Simulation summary

Compound; Space group; System; Functional; Remark; Result
the reaction SiCl2F* → SiClF* + Cl* on Ni-terminated δ-Ni2Si(100) (axes b < a < c); -; -; RPBE//rev-vdW-DF2; not checked against measurements; reaction energy for separately adsorbed reactants and products -0.04 eV
wurtzite GaN; P63mc; F on N's site next to a vacancy of Ga, charge +2, spin 3/2, about Cs symmetry, nucleus: N with 4 Ga at 1.94 to 1.96 Å, 2.98 Å from the atom with the most spin, mean of 2 alike; HSE06; "a state with opposed spins is lower; the ground state is unsure"; "¹⁴N HFC principal value Aii (lowest in magnitude) 0.81 MHz; ¹⁴N principal hyperfine coupling constant (middle by magnitude) 0.82 MHz; A(¹⁴N) principal value (largest in magnitude) 3.28 MHz; core polarisation term of the ¹⁴N isotropic HFCC -0.78 MHz"
H/Ge(100)-(2×1) (1 H on each dimer atom); -; ordered monolayer of the alkene C10H20 (Ge-H* + R-CH=CH2 → Ge-CH2CH2R*, R = octyl), molecular coverage 3.13 nm⁻², 1 per periodic cell; BEEF-vdW on rev-vdW-DF2 geometries; not checked against measurements; ΔE_rxn per molecule (vs uncoated surface + gas, negative if favourable) -1.62 eV
gaseous SiCl(OH)3; -; name: chlorotrihydroxysilane; PBE0-D3(BJ)//ωB97X-D3(BJ); "not checked against measurements; the ion is at best metastable"; "AEA to a weakly bound anionic complex of fragments -0.14 eV; VDE of the anion (dissociated into weakly bound fragments) 4.04 eV"
gas-phase dissociative electron attachment e⁻ + iBu → C3H6 + CH3⁻; -; parent molecule: isobutyl radical; PBE0-D3(BJ)//ωB97X-D3(BJ); not checked against measurements; 0 K thermochemical limit for the reaction 1.13 eV
the gas-phase protolysis SiH4 + HCl → SiH3Cl + H2; -; -; ωB97X-D3(BJ); -; "Si–H bond distance (reacting bond, first reactant) 1.48 Å; Mayer bond order of the first reactant's reacting silicon–hydrogen bond 0.96; first reactant's Hirshfeld charge on silicon 0.29 e; bond distance d(H–Cl) (reactant 2, reacting bond) 1.28 Å; second-reactant Mayer bond order for the H–Cl bond that undergoes reaction 0.99"
polar orthorhombic (Pca21) Hf0.5Zr0.5O2 with Ca on 3.12% of the cation sites and compensating vacancies on 1.56% of the O sites; -; stress-free, one quasi-random Zr16Hf15CaO63 cell; LDA; not checked against measurements; "Hill bulk modulus, BH 227 GPa; shear modulus (Voigt–Reuss–Hill average) 107 GPa"
bare C54-TiSi2(001); -; "reaction Hf(NMe2)4 → Hf(NMe2)3* + NMe2* (Hf(NMe2)4 = tetrakis(dimethylamido)hafnium) at a full inhibitor layer of aniline (bound by aniline → C6H6N* + H*; 4.5 per nm²), less one molecule per cell,, 1.57 nm² cell, gas at 10 Pa"; transition-state theory on r²SCAN+rVV10; "not checked against measurements; other bonds change too; the product can fall back, so it assumes a further step that takes 1 s; the slab has a lower form; with estimated vibrations"; "log10 of the site-normalised net rate (s⁻¹) at 150 °C, parallel reactions not considered -17.3; log10 of the site-normalised net rate (s⁻¹) at 250 °C, parallel reactions not considered -17.6; log10 of the site-normalised net rate (s⁻¹) at 350 °C, parallel reactions not considered -17.8"